DFT results

At the PET-OMat-S+D3(BJ) (machine-learned potential) level, neutral antisite Te on the Cd sublattice (Te<sub>Cd</sub>) (site 4 of 5) in monoclinic ZnCd<sub>5</sub>S<sub>3</sub>Te<sub>3</sub> (Cm, #8) (36-atom simulation cell, with respect to the elemental phases) shows a formation energy of 2.17 eV.

According to r2SCAN+D3(BJ)-ATM+SOC, the neutral S vacancy (V<sub>S</sub>) (3-fold site) in tetragonal indium sulfide In<sub>5</sub>S<sub>8</sub> (I-4m2, #119) (26-atom host supercell, S-rich regime) (remark: doubtful: it includes the strain energy of another functional's geometry) has a formation energy of -0.84 eV.